* monoclinic HfO₂(1̄11) hydroxylated to 2.3 bridged and 2.3 terminal OH groups/nm², surface Hf atom (bonded to 6 O, and to N of the adsorbate; 2.0 Å below the adsorbate-free surface's top heavy atom) beside intact adsorbed SiH2(NMe2)2, surface concentration Γ = 0.76 nm⁻²: r²SCAN+rVV10 (remark: a bond of the surface opens) d_min(Hf–O) 1.99 angstrom, length of the longest hafnium–oxygen bond 2.32 angstrom, bond length between surface Hf and adsorbate N 2.44 angstrom